First-principles data

* one Ca atom on free-standing pristine monolayer 1T-HfSe2, where it lands: r2SCAN+rVV10 (remark: the spin state depends on the k-mesh) Hirshfeld moment of Ca 0.02 μB, net spin moment 2 μB